| Formula | Symmetry | Case | Functional | Remark | Result |
|---|---|---|---|---|---|
| an isolated pair of neutral Rh and Ba atoms | - | lowest electronic state found, head-on collision, by centre-of-mass energy | scalar-relativistic Hartree-Fock | not checked against measurements | minimum approach distance at an energy of 3000 eV 0.523 Å |
| amorphous Ga2O3 | - | O atom (of a hydroxyl; neighbours Ga at 1.88 Å (which has 4 O), Ga at 2.08 Å (5 O); H at 0.977 Å; 0.98 Å from the defect) at interstitial H (charge +1; as a hydroxyl; nearest metals Ga at 2.4 Å, Ga at 2.5 Å, Ga at 2.5 Å, Ga at 2.7 Å and Ga at 2.8 Å) | r²SCAN with half a core hole | such values missed their lab check; a learned potential made the glass | change in oxygen K-edge X-ray absorption onset energy from that of the same atom without the defect 1.41 eV; defect-induced shift of the same atom's O K-edge absorption centroid 1.66 eV |
| Si–I bond scission in SiI* to give Si* and I* on Co/Si-terminated CoSi(100) | - | - | harmonic transition-state theory on RPBE//rev-vdW-DF2 | - | log10 k_f(200 °C) in s⁻¹ 10.6; log10 k_f(300 °C) in s⁻¹ 10.9; log10 k_f(400 °C) in s⁻¹ 11.1; common logarithm of the rate constant of the back reaction in s⁻¹ per site, at 300 °C and unit coverages 11.6 |
| clean monoclinic HfO2(-111) slab | - | P atom (bonded to 3 H, and to Hf of the surface) of intact adsorbed PH3, coverage 0.76 per nm² | PBEsol ΔSCF on r²SCAN+rVV10 geometries | its lab check passed, but had no case like this | E_B(P 2p3/2) (adsorbate-free surface E_vac = 0, calibrated to one experimental line) 136.58 eV |
| TiCl4 adsorbed on hydroxylated m-ZrO2(001), 7.5 bridging OH nm⁻² | - | coverage 0.93 per nm², reacted: split into TiCl3 (on O and Zr) and Cl (on Zr), 1 Ti-Cl bond opened | RPBE-D3//r²SCAN+rVV10 | not checked against measurements; other products may be lower | reactive adsorption energy from the gas (negative if exothermic) -1.39 eV |
| an isolated pair of neutral Rb and Ta atoms | - | lowest electronic state found, spin-unrestricted | scalar-relativistic r²SCAN | - | N↑ − N↓ at 2.4 Å separation 4; N↑ − N↓ at 2.6 Å separation 4; N↑ − N↓ at 2.8 Å separation 4 |
| gas-phase dissociative electron attachment e⁻ + Y(tBu)Cl2 → YCl2 + tBu⁻ | - | - | PBE0-D3(BJ)//ωB97X-D3(BJ) | not checked against measurements | E_th (thermochemical, 0 K) 2.64 eV |
| hydroxylated (0001) surface of α-Al2O3 with a bridging OH density of 15.3 nm⁻² | - | surface O atom (bonded to H and 2 Al, and to Ga of the adsorbate; donating an H bond to O; 0.2 Å above the adsorbate-free surface's top heavy atom) beside the adsorbed product of the step O-H* + GaEt3 → O-GaEt2* + C2H6, coverage 0.73 per nm² | HSE06 ΔSCF on r²SCAN+rVV10 geometries | its lab check passed, but had no case like this; the product may have lower forms | E_B(O 1s) (adsorbate-free surface E_vac = 0, calibrated to one experimental line) 536.06 eV; E_B(O 1s) − E_B(substrate O 1s) 1.91 eV |
| trigonal Al3Pd2 | P-3m1, trigonal | aluminum-site vacancy, the 2d Al site | r²SCAN + defect scattering theory | not checked against measurements | direction-averaged residual resistivity per atomic percent in the dilute limit 15.5 μΩ cm per at.%; specific residual resistivity along the a axis (dilute limit) 11.6 μΩ cm per at.%; out-of-plane (c-axis) residual resistivity per at.%, dilute limit 23.2 μΩ cm per at.% |
| the gas-phase ligand exchange Ru(Me-amd)2(CO)2 + Al(CH3)3 → Ru(Me-amd)(CH3)(CO)2 + Al(Me-amd)(CH3)2 | - | Me-amd: N,N'-dimethylacetamidinate | ωB97X-D3(BJ) | - | length of the newly formed Al–N bond in the second product 1.94 Å; Al–N Mayer bond order in the second product (new bond) 1.28; charge on the aluminum centre in the second product by Hirshfeld partitioning 0.49 e |
| bond scission of adsorbed CH3NC(CH3)NCH that gives CH3NC(CH3)NC* and H* on iridium (111) | - | - | harmonic transition-state theory on r²SCAN+rVV10//rev-vdW-DF2 | the same calculation in rev-vdW-DF2 missed its lab check on barriers | log10 k_f(200 °C) in s⁻¹ 6.3; log10 k_f(300 °C) in s⁻¹ 7.5; log10 k_f(400 °C) in s⁻¹ 8.3; common logarithm of the rate constant of the back reaction in s⁻¹ per site, at 300 °C and unit coverages 5.2 |
| α-cristobalite SiO2(101) with 4.9 single silanols per nm² | - | Cl atom (in Cl4Si2; bonded to Si; one of 4 alike) of the adsorbed product of the step O-Si(SiCl3)Cl2* + H → O-Si(SiCl3)Cl* + HCl (earlier: Si2Cl6 binds at O-H and loses Cl as HCl; SiCl3 = trichlorosilyl), coverage 0.61 per nm² | r²SCAN+rVV10 | the product may have lower forms | d_Cl-Si 2.04 Å; height h above the top non-H atom of the adsorbate-free slab 4.1 Å |
| Se–Re pair (neutral atoms, isolated) | - | lowest electronic state found, relative to the separate atoms | scalar-relativistic MP2 | not checked against measurements; lacks spin-orbit coupling, which matters here | two-body interaction energy at 1.6 Å separation 9.600 eV; two-body interaction energy at 1.8 Å separation 1.115 eV; two-body interaction energy at 2 Å separation -1.941 eV; two-body interaction energy at 2.2 Å separation -2.840 eV |
| YPb2 | Cmcm | r2SCAN structure, axes c < a < b | r²SCAN + spin-orbit coupling | - | ballistic conductance per unit area across the (001) plane 0.496 ×10¹⁵ S/m²; ballistic conductance per unit area across the (100) plane 0.441 ×10¹⁵ S/m²; ballistic conductance per unit area across the (010) plane 0.354 ×10¹⁵ S/m²; ballistic conductance per unit area across the (110) plane 0.437 ×10¹⁵ S/m²; ballistic conductance per unit area across the (101) plane 0.453 ×10¹⁵ S/m²; ballistic conductance per unit area across the (011) plane 0.495 ×10¹⁵ S/m² |
| Hf0.5Zr0.5O2 (polar orthorhombic, No. 29) doped with Sc and Ta on 6.25% and 6.25% of the cation sites respectively | - | stress-free, one quasi-random Hf14Zr14Sc2Ta2O64 cell | r²SCAN+rVV10 | - | volume per cation site 33.26 Å^3; average polar distortion amplitude per anion, measured from the fluorite positions 0.286 Å |
| low-density non-crystalline InGaZnO4 (mass density 4.75 g/cm³) | - | O atom (bonded to 1 Ga and 2 Zn at 1.76 to 1.97 Å), defect-free, quenched sample 5 | HSE06 on r²SCAN geometries | such values missed their lab check; a learned potential made the glass; the sign means little, as η is near 1 | ¹⁷O QCC (C_Q) 4.84 MHz |
| amorphous In-Ga-O with In:Ga = 2:1 | - | O atom (bonded to 3 In and 1 Ga; 2.63 Å from the defect) at interstitial H (charge +1; as a hydroxyl; nearest metals Ga at 2.5 Å, Ga at 2.6 Å, Ga at 2.6 Å, In at 2.8 Å and In at 2.9 Å) | LAK on r²SCAN geometries | such values missed their lab check; a learned potential made the glass | ¹⁷O QCC (C_Q) -1.60 MHz |
| HfO2 + 18.8 at.% Si (cation basis), orthorhombic Pbca, antipolar | - | stress-free, one quasi-random Hf26Si6O64 cell | r²SCAN+rVV10 | - | volume per cation site 32.04 Å^3 |
| non-crystalline Si3N4 with surface concentrations [NH2] = 4.3 nm⁻² and [NH] = 4.3 nm⁻² | - | etch step (*N)2SiF2 + H2O(g) → (*N)SiF2(OH) + *NH (H2O breaking the Si-N back bond; once the site has reacted with 1 HF; the site also has a dative bond to *NH), at the Si that starts bonded to F at 1.64, F at 1.68, N at 1.86, N at 1.96 and N at 1.97 Å, whose 1.96 Å bond breaks, 1.16 nm² cell | HSE06-D3(BJ)//r²SCAN+rVV10 | r2SCAN+rVV10 missed its lab check on barriers; a barrierless path may exist; a higher saddle may lie on the way; its edge-sharing tetrahedra may be unusually reactive; one patch of a glass that a learned potential made; one site of one small amorphous model; the saddle covers only a later part of the step; the surface is metastable, as it has a lower form | E(TS) − E(adsorbed reactants) 1.21 eV; ΔE_TS vs. isolated reactants 0.52 eV |
| amorphous Ga-Zn oxide (Ga:Zn = 2:1) | - | O atom (bonded to 2 Ga and 1 Zn; 2.46 Å from the defect) at an O vacancy (charge +2; the missing O was bonded to 3 Ga; nearest metals Ga at 2.4 Å, Ga at 2.5 Å, Ga at 2.6 Å, Ga at 2.8 Å and Zn at 3.0 Å) | r²SCAN | such values missed their lab check; a learned potential made the glass; includes a lasting rearrangement of the glass | ¹⁷O QCC (C_Q) 4.89 MHz; asymmetry parameter of the nuclear quadrupole interaction 0.21 |
| clean Mo(110) | - | ordered monolayer of the carboxylic acid C19H38O2 (R-COOH → RCOO* + ½ H2, R = octadecyl), 3.58 molecules per nm², 1 per cell | r²SCAN+rVV10 on rev-vdW-DF2 geometries | this kind of calculation missed its lab check; such changes were mostly too negative; a carboxylate has bent over, and binds through its carbon too | work function shift relative to the uncoated surface -0.95 eV |
| polar orthorhombic (Pca21) Hf0.5Zr0.5O2 with Si on 6.25% of the cation sites | - | clamped to the polar phase's (001) plane at +2% biaxial strain, in its own lowest orientation, one quasi-random Hf15Zr15Si2O64 cell | r²SCAN+rVV10 | not checked against measurements | shortest pseudocubic lattice parameter 4.973 Å; length of the middle pseudocubic axis 5.123 Å; largest pseudocubic lattice parameter 5.400 Å |
| gas-phase reaction Pb(OEt)4 → Pb(OEt)3 + OEt | - | - | ωB97M-V//PBE0-D3(BJ) | not checked against measurements | bond dissociation enthalpy (BDE) at 298 K 188.5 kJ mol⁻¹; ΔG_rxn at 298 K and 1 bar 127 kJ mol⁻¹; ΔG_rxn at 500 K and 1 bar 83 kJ mol⁻¹; ΔG_rxn at 700 K and 1 bar 39 kJ mol⁻¹ |
| fully H-covered Si(111) (one terminal H per top Si) | - | C atom (in C5H3F6O2; bonded to 2 C and O) of reacted hexafluoroacetylacetone (enol) (turned into C5H3F6O2 (with H from the slab, on Si)), coverage 0.87 per nm² | r²SCAN ΔSCF on r²SCAN+rVV10 geometries | its lab check passed, but had no case like this; other products may be lower | E_B(C 1s) (adsorbate-free surface E_vac = 0, calibrated to one experimental line) 291.64 eV |